First-principles data

compound  symmetry  system  theory  remark  net spin on the atom (in its Voronoi cell) [electrons]
diamond cubic Si  Fd-3m  Cd on Si's site, charge -1, spin 1/2, about Cs symmetry, nucleus: Si with 4 Si at 2.35 to 2.36 Å, 3.72 Å from the atom with the most spin  PBEsol on HSE06 geometries  sensitive to the k-mesh  0.028